DFT results

Compound & Space group & Case & Functional & Remark & Result \\
\hline
interstitial hydrogen in amorphous indium aluminum zinc oxide (In:Al:Zn = 3:1:2) & - & charge: 0, H–Zn bonds: 1.62 Å and 1.69 Å, nearest O to H: 2.19 Å & DFT (r2SCAN) & a learned potential made the glass & Bader charge on H -0.21 e \\
ordered Hf0.5Zr0.5O2 & Pc, No. 7 & La-Y pair (La_Zr–Y_Hf), polar orthorhombic phase, Hf and Zr in alternate (001) planes, charge -1, spin 1/2, about C1 symmetry, nucleus: La with 8 O at 2.27 to 2.84 Å, part of the defect, 2.33 Å from the atom with the most spin & DD-PBE0 on HSE06 geometries & this charge is never the stable one; the isotropic part lacks core polarization & ¹³⁹La isotropic hyperfine coupling constant 100 MHz; anisotropic ¹³⁹La hyperfine coupling constant b (A∥ = a + 2b) 49.6 MHz \\
otherwise hydrogen-terminated Ge(001) 2x1 surface & - & reaction CH2CH(CH3)2* → H* + CH2C(CH3)2(g) (β-hydride elimination; the group's β H atom goes to the Ge atom that bore the alkyl) at the two atoms of one dimer (Ge-CH2CH(CH3)2 and Ge-H), lateral cell area of 2.56 nm² & RPBE//r²SCAN+rVV10 & not checked against measurements & energy barrier 2.70 eV; reverse barrier height with respect to the products in their adsorbed state 1.97 eV \\
the aqueous cleavage of the Si-O bond of Si(OSiH3)(OH)2-OH (a cluster model of SiO2) by H2F3⁻ & - & 3 further explicit waters, etchant at 1 mol/L, associative path & PBE0-D3(BJ)/SMD//B3LYP-D4 & this method missed its lab check & ΔG of the reactant complex vs. separated reactants (25 °C) 4.9 kJ mol⁻¹; Gibbs energy of activation for TS1 measured from the separated reactants (Si-F formation and H transfer, 25 °C) 53.9 kJ mol⁻¹; Gibbs free energy of the first intermediate (adduct) relative to the separated reactants at 25 °C 31.5 kJ mol⁻¹; ΔG(IM2) relative to isolated reactants (adduct, T = 25 °C) 24.4 kJ mol⁻¹; Gibbs energy of the Si–O cleavage transition state (TS2) at 25 °C measured from the reactants at infinite separation 28.4 kJ mol⁻¹; ΔG(separated reactants → product complex) at 25 °C -3.0 kJ mol⁻¹ \\
V_N defect in the interface region of a-Al2O3 on a-Si3N4 & - & a-Si3N4 side, 5.2 Å from interface 2, site with 3 Si nearest neighbors & hybrid DFT (HSE06) & one site in one model; this method missed its lab check & Fermi contact coupling of 29Si at the atom carrying the most spin, charge state 0 -662.1 MHz \\
a-InGaZnO (In:Ga:Zn = 2:1:2) & - & O atom (neighbours Zn at 1.99 Å (which has 5 O), In at 2.18 Å (5 O), In at 2.24 Å (5 O), In at 2.26 Å (6 O)), defect-free, melt-quenched sample 6, broadened by 1 eV, energy scale aligned to the experimental peak of ZnO & LAK with a full core hole on r²SCAN geometries & not checked against measurements; a learned potential made the glass & O K-edge absorption cross section at the 1st of 4 peaks 1.07 Mb; σ_peak (O K-edge, 2nd of 4 peaks) 0.66 Mb; oxygen K-edge X-ray absorption cross section at peak 3 of 4 0.38 Mb; σ_peak (O K-edge, peak 4 of 4) 0.38 Mb \\
an extra Ag atom in hydrogenated amorphous silicon nitride (SiN:H) with 20% H & - & charge -1, Fermi level at mid-gap, mean over cells' lowest sites & DD-PBE0 on r²SCAN geometries & not checked against measurements; the glass is a bond-switching model & formation energy with μ_Ag set to the energy of an isolated Ag atom -0.16 eV \\
rutile titanium dioxide & - & Tc-for-Ti substitution (Tc_Ti), charge 0, spin 3/2, about D2h symmetry & r²SCAN on HSE06 geometries & - & integrated spin density summed over all O sites 0.54 electrons; integrated spin density summed over all Tc sites 2.23 electrons; integrated spin density summed over all Ti sites 0.23 electrons \\
cubic diamond (carbon) & - & O-Sn pair (O_C–Sn_C), charge +1, spin 1/2, about Cs symmetry, nucleus: O with 2 C at 1.45 Å and 1 Sn at 1.88 Å, part of the defect, 2.09 Å from the atom with the most spin & r²SCAN on HSE06 geometries & - & nuclear quadrupole coupling constant of ¹⁷O -10.5 MHz; Voronoi atomic spin population ρ 0.084 electrons \\
silicon at the symmetric [001] tilt boundary Σ13 (510) of bcc tungsten & - & interstitial, 3.91 solute atoms/nm² & PBEsol + Landauer transport & the same calculation in r2SCAN missed its lab check on pure metals' clean boundaries; may not be converged & ΔRA relative to the clean boundary 0.477 fΩ m²; Sharvin-corrected specific resistance 1.23 fΩ m²; average reflection probability R 54.1 %; G/A (Landauer) 0.4396 ×10¹⁵ S/m² \\
an O vacancy near the interface of SiO2 on Si0.75Ge0.25(110) strained to Si & - & 5.1 Å into the amorphous SiO2 from interface 1, at a site bonded to 2 Si & hybrid DFT (HSE06) & one site in one model; one charge is only metastable; its rebonding leaves an atom further out short of a bond; the defect moves or rebonds away from this site; not converged with the cell's size; this method missed its lab check & defect transition level (+2/0) above EV of Si0.75Ge0.25 -0.59 eV; CTL (+2/0) depth below the Si0.75Ge0.25 CBM 1.48 eV; trap energy ET − EV for the +2/0 transition, with respect to the a-SiO2 valence band 3.23 eV; thermodynamic transition level (+2/0), energy below the conduction band minimum of amorphous SiO2 4.24 eV \\
ZrO2 in space group Pca2₁ (No. 29) & - & (101) film at -2% in-plane biaxial strain, single-domain switching, cross-plane oxygen motion through Pbcm & DFT (r2SCAN) & not checked against measurements & barrier height for polarization switching 121.1 meV per formula unit; spontaneous polarization Ps (half the switched charge along c) 65.7 μC/cm2 \\
N2O at the clean hexagonal La2O3(0001) surface & - & coverage 0.83 × 10¹⁴ cm⁻², molecular state & HSE06-D3//r²SCAN+rVV10 & - & binding energy to the surface (negative if bound) -0.34 eV \\
initially bare GaAs(110), after adsorbing 11.8 H per nm² & - & 1.35 nm² cell & RPBE//r²SCAN+rVV10 & a rebuilt layer, which a real surface needn't reach; r2SCAN+rVV10 missed its lab check on level shifts & ΔE_vac vs. the unmodified surface (referenced to the potential deep in the slab) 0.28 eV \\
step HI* + O* → OH* + I* on the (110) surface of tetragonal MoSi2, Mo/Si-terminated & - & - & optB88-vdW//rev-vdW-DF2 & not checked against measurements & ΔE_rxn (species adsorbed separately) -0.82 eV \\
one Si atom on free-standing monolayer h-BN with a single B vacancy whose 3 rim atoms are replaced by O & - & - & r²SCAN+rVV10 & r2SCAN+rVV10 missed the one such barrier measured; bonds of the sheet break open & transition-state energy ETS for penetration (isolated-atom reference) 1.35 eV; saddle-point energy for passage through the sheet, relative to the pristine-sheet adatom 2.09 eV \\
Ni3Si (trinickel silicide) & Pm-3m, No. 221 & La diffusion by exchange with a vacancy, substituting for Ni, as a complex with a vacant Ni site & DFT (r2SCAN) & not checked against measurements; an upper bound; activation energies built on it missed their lab check & barrier to long-range 3D migration 2.64 eV; highest saddle-point energy for solute jumps, relative to the most stable solute–vacancy pair 2.49 eV \\
wurtzite GaN alloyed with Li and Ta at 16.7% and 16.7% of the cation sites, respectively & - & fully relaxed, single Ga32Li8Ta8N48 SQS, single domain & r²SCAN+rVV10 & - & frozen-ion elastic constant C33 397 GPa \\
InAlP2 & P-4m2 & Re on Al's site, in the growth that favours it most, with chemical potentials relative to the elements of -0.13 eV for Re and -0.83 eV for Al & r²SCAN with HSE06 band edges & not checked against measurements & defect formation energy ΔHD,q (q = +3, EF = EV) 1.76 eV; defect formation energy ΔHD,q (q = +2, EF = EV) 1.38 eV; defect formation energy ΔHD,q (q = +1, EF = EV) 1.70 eV; defect formation energy ΔHD,q (q = 0, EF = EV) 2.48 eV; defect formation energy ΔHD,q (q = -1, EF = EV) 4.30 eV; defect formation energy ΔHD,q (q = -2, EF = EV) 6.70 eV \\
Si (silicon) & - & Ag-H pair (Ag_Si–H_i), charge 0, spin 1, about C3v symmetry, nucleus: Si with 1 H at 1.49 Å and 3 Si at 2.33 Å, 4.29 Å from the atom with the most spin & hybrid DFT (HSE06) & not fully relaxed; the isotropic part lacks core polarization & isotropic HFCC of ²⁹Si 3.98 MHz; ²⁹Si anisotropic hyperfine parameter b (with A∥ = a + 2b) 0.28 MHz \\
zircon-type ZrSiO4 & - & Al-H pair (Al_Si–H_i), charge -1, spin 1/2, about C1 symmetry, nucleus: O with 1 H at 0.98 Å, 1 Al at 1.78 Å and 2 Zr at 2.25 to 2.35 Å, 2.25 Å from the atom with the most spin & hybrid DFT (HSE06) & this charge is never the stable one & ¹⁷O principal hyperfine coupling constant (smallest in magnitude) 1.79 MHz; oxygen-17 hyperfine interaction tensor eigenvalue with the middle absolute value 5.46 MHz; oxygen-17 hyperfine interaction tensor eigenvalue farthest from zero 5.81 MHz; core spin-polarisation contribution to A_iso(¹⁷O) -0.09 MHz \\
La2Hf2O7 in non-crystalline form & - & one H2O molecule, most stable site in a single supercell, center 2.39 Å from the nearest unperturbed host atom, shortest guest–host distance d(H–O) = 1.41 Å & rev-vdW-DF2 on r²SCAN+rVV10 geometries & not checked against measurements; a learned potential made the glass; for the intact gas, which may also react with the glass; a lower site may be missing & gas insertion energy E_ins (w.r.t. the free gas, negative for binding) -0.35 eV \\
cleavage of the Y–O bond by H2O2 (O–O bond retained) in water for the YF2(H2O)-OY(OH)2(H2O) cluster model of Y2O3 & - & 3 further explicit waters, etchant at 1 mol/L, a second alternative to the lowest path found, a path on which the metal first binds the new group & PBE0-D3(BJ)/SMD//B3LYP-D4 & this method missed its lab check; the metal has fewer neighbors than in many solids, so may react far more easily than its film; the metal may hold too few waters; ωB97M-V's barriers on metals are below measured ones; forms with a further bridge, which can be much lower, were left out & Gibbs free energy barrier at 25 °C (largest rise from the reactants or any preceding minimum) 37.3 kJ mol⁻¹ \\
Mo (molybdenum) & Im-3m, No. 229 & Ag randomly substituted for Mo, 6.0 defects per 100 lattice sites, static lattice, directionally averaged & LDA + Kubo-Greenwood on PBEsol geometries & - & residual (zero-temperature) resistivity 36.9 μΩ·cm; specific residual resistivity of the defects ρ0/c 6.1 μΩ cm per % of sites \\